* Ta3Si (tantalum silicide) (P42/n, tetragonal), -1.6% axial strain in the [001] direction: PBEsol near-Fermi-level density of states (DOS, window half-width ≈ 0.4 eV) 0.603 states/eV per atom, E_strained − E_unstrained 3.450 meV atom⁻¹, σ_uniaxial (tensile > 0) -3.995 GPa
* ZrW4Ti3Si8 (zirconium tungsten titanium silicide) (Pm, monoclinic), -0.75% axial strain in the [100] direction: PBE near-Fermi-level density of states (DOS, window half-width ≈ 0.4 eV) 0.610 states/eV per atom, maximum local spin moment 0.000 μB, E_strained − E_unstrained 0.390 meV atom⁻¹, σ_uniaxial (tensile > 0) -1.281 GPa